Q: What does HSE06-D3(BJ)//r2SCAN+rVV10 give for the reaction O-H* + HfCl4 → O-HfCl3* + HCl at a full inhibitor layer of bis(dimethylamino)dimethylsilane (bound by SiMe2(NMe2)2 + H* → SiC4H12N* + C2H7N; 2.1 per nm²) on a-SiO2 (4.1 OH/nm²) (slab cell with a surface area of 1.45 nm²) (remark: not checked against measurements; one patch of a glass that a learned potential made; the slab has a lower form; the top may be a constrained point on the way into the layer)?
A: The transition-state energy relative to the separated reactants is -0.57 eV and the change in transition-state energy due to the inhibitor (inhibited − uninhibited, most favorable site on each) is 0.17 eV.